DFT (PBEsol) gives the (1 1 0) In₃Te surface (Pnma) (8.8-Å-thick slab) a vacuum work function of 3.88 eV.
DFT (PBEsol) predicts that Cu_Pb in TiPbLa₂O₆ (R3) (1-in-4 replacement) has a net spin magnetization integrated over the cell of 1 μ_B and a largest on-site spin moment of 0.372 μ_B.
r²SCAN+rVV10 predicts that Pd_Cr in L12 Pt₃Cr (Pd doping level: 25%) has an electronic DOS in a window of about ±0.4 eV centered on the Fermi energy of 1.155 states/eV per atom, a spin polarisation in the vicinity of the Fermi level of 36.85 %, a net spin magnetization integrated over the cell of 8.818 μ_B and a largest on-site spin moment of 3.139 μ_B.
HISS predicts that Cu₄Rh₃ (I4/mmm) has an electronic DOS in a window of about ±0.4 eV centered on the Fermi energy of 0.483 states/eV per atom.
HISS predicts that CdTlBr₃ (Pnma) has a calculated smallest valence-to-conduction band gap at the same k-point of 4.242 eV.
r2SCAN meta-GGA predicts that the (0 0 1) RhMnP surface (Pnma) (7.0-Å-thick slab) has a magnetic moment of 1.29 μ_B/atom.
HSE06+D3(BJ) predicts that ScSbSe₂Te (Cm) has a calculated band gap of 0.72 eV.
HISS gives the (0001) Pd₂TeSe₆ surface (P3̄1m) (19.4-Å-thick slab) (remark: doubtful: it includes the strain energy of another functional's geometry) a surface energy γ of 0.08 J/m2.
DFT (PBEsol) gives neutral V_Sn in SnMgC₂O₆ (R3̄) (pure-element reservoirs, 40-atom supercell) a formation energy E_f of 2.35 eV.
r²SCAN+rVV10 gives NiPdTe (Pnma) a mean atomic volume of 16.4 Å³ per atom.
r²SCAN+SOC predicts that the (101) surface of U2N2Te (I4/mmm) (7.3 Å film) has a vacuum work function of 2.42 eV.
DFT (PBEsol) gives the (1 0 0) NiRh surface (I4₁/amd) (3.6-Å-thick slab) a mean nearest-neighbor separation of 2.440 Å, a geometric slab thickness excluding atomic radii of 1.715 Å and a shortest interatomic distance of 2.430 Å.